Computed values

monoclinic InAl3Sb2As2 (space group Cm, No. 8), (010) plane strained biaxially by -1.6%
functional: DFT-PBEsol
strain energy: 4.767 meV/atom
average of the two in-plane principal stresses (tension taken as positive): -1.804 GPa

tetragonal InBSb2 (space group P-4m2, No. 115), under uniaxial strain of +1% in the [100] direction
functional: HSE12s
strain energy: 0.734 meV/atom
uniaxial stress (tension positive): 0.937 GPa

tetragonal Be2SSe (space group P-4m2, No. 115), under uniaxial strain of -0.8% in the [110] direction
functional: DFT-PBEsol
strain energy: 0.410 meV/atom
uniaxial stress (tension positive): -0.874 GPa

tetragonal Mg4Mn4Si3Ge (space group I4mm, No. 107), under uniaxial strain of +1.5% in the [110] direction
functional: PET-OMat-S (machine-learned potential)
remark: not the ground state
strain energy: 1.031 meV/atom
uniaxial stress (tension positive): 1.434 GPa

gamma′-tetranickel nitride, (001) plane strained biaxially by -1.2%
functional: MS-B86bl
strain energy: -1.239 meV/atom
average of the two in-plane principal stresses (tension taken as positive): -5.075 GPa

Li2O (space group Pnma), -0.5% uniaxial strain along [010]
functional: r2SCAN+D4
strain energy: 0.099 meV/atom
uniaxial stress (tension positive): -0.849 GPa

α-elemental boron (space group R-3m, No. 166), (0001) plane strained biaxially by +1.2%
functional: r2SCAN+D4
strain energy: 3.629 meV/atom
average of the two in-plane principal stresses (tension taken as positive): 6.566 GPa

cubic NaAg3ZrSe4 (space group P-43m, No. 215), (111) plane strained biaxially by -2%
functional: DFT-r2SCAN
strain energy: 2.294 meV/atom
average of the two in-plane principal stresses (tension taken as positive): -0.647 GPa

monoclinic CuNbO3 (space group C2/m, No. 12), (001) plane strained biaxially by +0.8%
functional: PET-OMAD-S+D3(BJ) (machine-learned potential)
strain energy: 0.618 meV/atom
average of the two in-plane principal stresses (tension taken as positive): 0.944 GPa

monoclinic ScInAl2N4 (space group P2/m, No. 10), (001) plane strained biaxially by +2%
functional: optB86b-vdW
strain energy: 12.13 meV/atom
average of the two in-plane principal stresses (tension taken as positive): 9.585 GPa

rhombohedral Ba4CaSe5 (space group R-3m, No. 166), [0001], [1-100] shear strain component = +3.38%
functional: DFT-r2SCAN
strain energy: 3.991 meV/atom
stress in shear: 1.109 GPa

monoclinic AcLaTl2Se2S2 (space group P2/m, No. 10), [010], [100] shear strain component = +1.5%
functional: DFT-PBEsol
strain energy: 0.522 meV/atom
stress in shear: 0.365 GPa

orthorhombic Al6P5As (space group C222, No. 21), ε = +2.4% along [010], all other strain components zero
functional: DFT-r2SCAN
strain energy: 4.975 meV/atom
uniaxial stress (tension positive): 3.176 GPa

rhombohedral indium(II) telluride (space group R-3m, No. 166), -2.4% biaxial strain in (0001), no Poisson relaxation
functional: PET-OMAD-S+D3(BJ) (machine-learned potential)
strain energy: 8.914 meV/atom
average of the two in-plane principal stresses (tension taken as positive): -1.870 GPa

rhombohedral Hg2Zn3S2Te3 (space group R3m, No. 160), (10-10) plane strained biaxially by -0.5%
functional: Stillinger-Weber (force field)
strain energy: 0.409 meV/atom
average of the two in-plane principal stresses (tension taken as positive): -0.485 GPa

scheelite scandium orthovanadate, +1.5% biaxial strain in (001), no Poisson relaxation
functional: MS-B86bl
strain energy: 4.775 meV/atom
average of the two in-plane principal stresses (tension taken as positive): 5.573 GPa

wurtzite ZnO (space group P63mc), +6.75% shear strain between [0001] and [1-100]
functional: rSCAN
strain energy: 6.566 meV/atom
stress in shear: 2.644 GPa

rhombohedral Pb6CdSTe6 (space group R3m, No. 160), (0001) plane strained biaxially by -0.75%
functional: GFN1-xTB (tight binding)
strain energy: 0.683 meV/atom
average of the two in-plane principal stresses (tension taken as positive): -0.513 GPa

tetragonal WPt2Cu (space group P4/mmm, No. 123), (100) plane strained biaxially by +0.75%
functional: PET-OMAD-S (machine-learned potential)
strain energy: 1.932 meV/atom
average of the two in-plane principal stresses (tension taken as positive): 2.840 GPa

cubic caesium potassium antimonide, -3% biaxial strain in (001), no Poisson relaxation
functional: AM05
strain energy: 7.380 meV/atom
average of the two in-plane principal stresses (tension taken as positive): -1.015 GPa

monoclinic InGa2AlSb2As2 (space group Cm, No. 8), ε = -3% along [001], all other strain components zero
functional: DFT-r2SCAN
strain energy: 8.972 meV/atom
uniaxial stress (tension positive): -3.591 GPa

monoclinic ditin trioxide (space group P2_1/c, No. 14), (001) plane strained biaxially by -1.5%
functional: DFT-r2SCAN
strain energy: 4.402 meV/atom
average of the two in-plane principal stresses (tension taken as positive): -3.390 GPa

tetragonal MgCdZn2S4 (space group I-42m, No. 121), ε = +1.5% along [110], all other strain components zero
functional: DFT-r2SCAN
strain energy: 1.664 meV/atom
uniaxial stress (tension positive): 1.619 GPa

monoclinic SbS2 (space group C2/m, No. 12), (001) plane strained biaxially by -0.5%
functional: optB86b-vdW
strain energy: 0.363 meV/atom
average of the two in-plane principal stresses (tension taken as positive): -0.464 GPa